First-principles data

According to DFT-PBE, the (211) face of TaHf (Pm$\bar{3}$m, cubic) has a surface energy γ of 1.9 J/m2.

At the r2SCAN+rVV10 level, PdPb$_2$Br$_6$ (P2$_1$/c, monoclinic) shows a D$_{calc}$ of 6.35 g cm⁻³ and a cohesive energy per atom of 3.01 eV atom⁻¹.

At the DFT-PBE level, the (221) face of Ir$_3$W (Pm$\bar{3}$m, cubic) shows a surface energy γ of 2.7 J/m2.

At the DFT-HSE06 level, NbNaB$_2$O$_6$ (Cc, monoclinic) shows a theoretical bandgap energy of 5.0 eV.